At the r²SCAN level, a 2D sheet of MoReSe₄ shows a work function of 4.46 eV.

According to revPBE, a 2D sheet of TiGeS₂Se₂ has a work function of 5.86 eV.

According to DFT-LDA, a 2D sheet of HfPtS₂Te₂ (remark: doubtful) has a work function of 4.74 eV.

At the r²SCAN level, a 2D sheet of WHfSTe₃ (using the WMoSTe₃ cell parameters) (remark: doubtful) shows a work function of 4.90 eV.

According to HSE, a sheet of GeZrBi2Br2 (remark: doubtful: this k-mesh is coarse for a metal) has a work function of 4.59 eV.

According to GGA-PBE, a 2D sheet of WReS₄ has a work function of 4.30 eV.

According to GGA-PBEsol, a 2D sheet of Pt₂STe (-0.5% uniaxial strain along the shortest lattice vector) (remark: doubtful) has a work function of 4.61 eV.

According to WC, a 2D sheet of VWS₂Se₂ (remark: doubtful) has a work function of 4.73 eV.

At the GGA-PBE level, a 2D sheet of ZrSnS₂Se₂ shows a work function of 5.99 eV.

At the GGA-PBEsol level, a 2D sheet of NbWS₄ (uniaxial strain ε_yy = +1%, y in-plane and ⊥ shortest lattice vector) shows a work function of 5.97 eV.

At the GGA-PBE level, a 2D sheet of WTe₂ (ε_biax = -0.8% in plane) shows a work function of 4.30 eV.

According to GGA-PBE, a 2D sheet of Re₂S₃Se (remark: doubtful) has a work function of 4.17 eV.

At the LDA+SOC level, a sheet of TaMoSeTe3 (remark: doubtful) shows a work function of 5.17 eV.

According to GGA-PBE, a 2D sheet of PtMoTe₄ (remark: doubtful) has a work function of 4.34 eV.

According to GGA-PBE, a sheet of Pt3Se4Te2 (-1% biaxial strain in its plane) (remark: doubtful) has a work function of 4.67 eV.

At the rev-vdW-DF2 level, a 2D sheet of GeSb₂Se₄ (ε_biax = +2% in plane) (remark: doubtful) shows a work function of 5.94 eV.

According to GGA-PBE, a sheet of NiO (+2% biaxial strain in its plane) has a work function of 4.98 eV.

According to GGA-PBE, a sheet of C has a work function of 4.25 eV.

At the r²SCAN+rVV10 level, a 2D sheet of Zn₂SeTe shows a work function of 4.74 eV.

According to GGA-PBEsol, a 2D sheet of TiSnS₂Se₂ (using the TiReS₂Se₂ cell parameters) (remark: doubtful) has a work function of 5.30 eV.

According to GGA-PBEsol, a 2D sheet of VSnSe₄ (uniaxial strain ε_yy = -0.5%, y in-plane and ⊥ shortest lattice vector) has a work function of 5.41 eV.

At the PW91 level, a 2D sheet of IrRuCl₆ (+1% uniaxial strain along the shortest lattice vector) shows a work function of 5.71 eV.

At the GGA-PBEsol level, a 2D sheet of TiSTe (uniaxial strain ε_yy = +0.75%, y in-plane and ⊥ shortest lattice vector) shows a work function of 5.09 eV.

At the GGA-PBEsol level, a 2D sheet of GeSe₂ (using the TiSe₂ cell parameters) shows a work function of 5.22 eV.